Computed values

r²SCAN + T-matrix run on 4H-SiC, Zn substituting for Si (Zn_Si), 4H polytype, silicon h site, -1 charge state with 1 unpaired spin (remark: not checked against measurements; the defect's scattering is probably a little low; a charged defect's resonance can depend on the cell's size; leaves out scattering by the defect's spin or reorientation; rough, as its electronic state depends on the k-points) finished: first (lowest) phonon-scattering resonance frequency, from phase shifts, whether sharp or broad = 4.9 THz
r²SCAN + T-matrix run on rutile SnO2 (P42/mnm), vacancy on O's site, neutral (remark: not checked against measurements; a lower structure may have been missed; this charge state may not be the stable one) finished: first (lowest) phonon-scattering resonance frequency, from phase shifts, whether sharp or broad = 2.0 THz